rhombohedral SrZnO2 (strontium zincate) in R-3m, P = 6 GPa / PBEsol+D3(BJ)+U / softest optical mode frequency at q = 0 (negative if unstable): 108.5 cm-1
wurtzite indium monophosphide, uniaxial [11-20] strain of -1.6% / r2SCAN / softest optical mode frequency at q = 0 (negative if unstable): 53.09 cm-1
tetragonal Zn2SiO4 (zinc orthosilicate) in I-42d, P = 6 GPa / PBEsol / softest optical mode frequency at q = 0 (negative if unstable): 89.57 cm-1 / average electronic part of the relative permittivity: 3.494 / static refractive index n(0) averaged over directions: 1.869 / refractive index difference ne − no: -0.025; vs lab value: Zn2SiO4 (rhombohedral, R-3) at ambient pressure: size of the birefringence = 0.02; Zn2SiO4 (willemite, R-3) at ambient pressure: refractive index = 1.691 (at 589 nm)
rhombohedral Au3 K1 Na2 P1 Sb1 in R3m / HSE06 / softest optical mode frequency at q = 0 (negative if unstable): 35.01 cm-1
orthorhombic Mo1 Nb2 Ti1 in Cmm2 / MACE-MPA-0 (machine-learned potential) / softest optical mode frequency at q = 0 (negative if unstable): 79.28 cm-1
In4PAsSb2 in P-4m2 / LDA / softest optical mode frequency at q = 0 (negative if unstable): 37.23 cm-1
trigonal Cl1 F2 K3 in P-3m1 / WC / softest optical mode frequency at q = 0 (negative if unstable): 84.15 cm-1
GdScO3 in Pnma, +1% uniaxial strain along [100] / HSE06 / softest optical mode frequency at q = 0 (negative if unstable): 83.78 cm-1
tetragonal VAsO5 (vanadium(V) oxide arsenate) in P4/nmm, constrained to the VPO5 lattice / PBEsol+U+D3(BJ)-ATM / softest optical mode frequency at q = 0 (negative if unstable): -145.0 cm-1
AlB2-type scandium diboride in P6/mmm, -1.6% equibiaxial strain in (0001) / r2SCAN / softest optical mode frequency at q = 0 (negative if unstable): 424.5 cm-1
HgSnSbBi in R3m / PBEsol / softest optical mode frequency at q = 0 (negative if unstable): 21.39 cm-1
rhombohedral N2 Sc2 Ti1 in R-3m / PBEsol / softest optical mode frequency at q = 0 (negative if unstable): 158.0 cm-1 / ab-plane electron-phonon resistivity at 300 K: 18.71 uOhm cm / 300 K lattice-scattering resistivity along c: 55.08 uOhm cm / λep: 0.133 / 300 K electron mean free path: 15.75 nm
orthorhombic Mg1 Pb2 S5 Sn2 in Imm2 / MACE-MPA-0 (machine-learned potential) / softest optical mode frequency at q = 0 (negative if unstable): -116.1 cm-1
beta-hafnium molybdate, +1% equibiaxial strain in (001) / HSE06 / softest optical mode frequency at q = 0 (negative if unstable): 66.02 cm-1
Zr2Si in I4/mcm / r2SCAN / softest optical mode frequency at q = 0 (negative if unstable): 151.7 cm-1
orthorhombic HgSe (mercury(II) selenide) in Pnma, -2.25% equibiaxial strain in (100) / r²SCAN+D3(BJ) / softest optical mode frequency at q = 0 (negative if unstable): 15.84 cm-1
HfTiO4 in P2/c / r2SCAN / softest optical mode frequency at q = 0 (negative if unstable): 108.5 cm-1 / direction-averaged lattice contribution to the thermal conductivity at 300 K: 7.200 W/m·K / mean phonon thermal conductivity κph at 300 K, excluding phonon-isotope scattering: 7.217 W/m·K
SrFeIrP2 in I-4m2 / HSE06 / softest optical mode frequency at q = 0 (negative if unstable): 97.88 cm-1
tetragonal Al3 V2 in P4/m / PBEsol / softest optical mode frequency at q = 0 (negative if unstable): 160.6 cm-1 / ab-plane electron-phonon resistivity at 300 K: 43.82 uOhm cm / 300 K lattice-scattering resistivity along c: 32.56 uOhm cm / λep: 0.393 / 300 K electron mean free path: 3.740 nm
GaScInN3 in Imm2 / PET-OMat-S+D3(BJ) (machine-learned potential) / softest optical mode frequency at q = 0 (negative if unstable): -102.6 cm-1
kesterite AZTS, P = 4 GPa / r2SCAN / softest optical mode frequency at q = 0 (negative if unstable): 11.89 cm-1
tetragonal Co1 Nb2 in I4/mcm / PBEsol / softest optical mode frequency at q = 0 (negative if unstable): 140.4 cm-1
β′-TiCu4 / r2SCAN / softest optical mode frequency at q = 0 (negative if unstable): 163.4 cm-1
monoclinic Eu2 Hf1 P4 Zr1 in P2/m / MACE-MPA-0 (machine-learned potential) (remark: not the ground state) / softest optical mode frequency at q = 0 (negative if unstable): 83.23 cm-1
IrGa2 in P-62m / PBEsol / softest optical mode frequency at q = 0 (negative if unstable): 94.40 cm-1 / ab-plane electron-phonon resistivity at 300 K: 17.87 uOhm cm / 300 K lattice-scattering resistivity along c: 39.32 uOhm cm / λep: 0.378 / 300 K electron mean free path: 8.999 nm
Rb2CaCl2I2 in I4/mmm / r2SCAN / softest optical mode frequency at q = 0 (negative if unstable): 33.08 cm-1 / average electronic part of the relative permittivity: 2.787 / static refractive index n(0) averaged over directions: 1.669 / refractive index difference ne − no: 0.035
tetragonal Ag1 As2 Ga3 Te2 in P-4m2, constrained to the AgAl3As2Te2 lattice / PET-OMAD-S (machine-learned potential) / softest optical mode frequency at q = 0 (negative if unstable): 33.59 cm-1
VW2S4 in C2/m / PET-OMat-S (machine-learned potential) / softest optical mode frequency at q = 0 (negative if unstable): 121.6 cm-1
monoclinic Au1 B1 Ba1 Se3 in C2/m, P = 6 GPa / r2SCAN / softest optical mode frequency at q = 0 (negative if unstable): 25.35 cm-1
ScSbNi2O6 in R3, -1.5% biaxial strain in the (11-20) plane / PBEsol (remark: not the ground state) / softest optical mode frequency at q = 0 (negative if unstable): 168.5 cm-1
orthorhombic Cd1 S2 Te1 Zn2 in Imm2 / PBEsol / softest optical mode frequency at q = 0 (negative if unstable): 44.71 cm-1 / direction-averaged lattice contribution to the thermal conductivity at 300 K: 6.363 W/m·K / mean phonon thermal conductivity κph at 300 K, excluding phonon-isotope scattering: 6.572 W/m·K
Rb3K3TeS2Se3 in R3, +0.75% uniaxial strain along [1-100] / PET-OMat-S (machine-learned potential) / softest optical mode frequency at q = 0 (negative if unstable): 34.00 cm-1